Within r²SCAN+rVV10, the (100) surface of ScInCrF6 (C2) (11.6 Å film) is found to have an EA of 2.87 eV.
A neutral titanium-on-tungsten antisite defect (Ti_W) in WTi₂ (P-3m1, no. 164) (27-atom supercell, Ti-rich conditions) was studied in PET-OMAD-S (machine-learned potential), where its energy of formation equals 0.37 eV.
Pd substituting for Cu in MgCu2GeTe4 (I-42m) (1 in 8) was studied in r²SCAN+D3(BJ)-ATM, where its energy of substitution equals 0.31 eV.
Within PBEsol+DMFT, the (110) facet of ZnVHf₂ (P4/mmm, no. 123) (6.9 Å thick layer) is found to have a calculated band gap of 0.00 eV.